With GFN1-xTB (tight binding), we obtain for GeSiC in Imm2, No. 44 (+3% uniaxial strain along [100], other dimensions held) (remark: doubtful: so small a gap may close between the k-points) a calculated energy band gap of 0.03 eV.